[r2SCAN] KNO₂ (P2₁/c): density ρ = 2.01 g/cm3, energy above the convex hull of competing phases = 16 meV/atom, cohesion energy = 3.81 eV/atom [experiment: KNO2 (phase not stated): density = 1.92 g/cm³ (298 K)]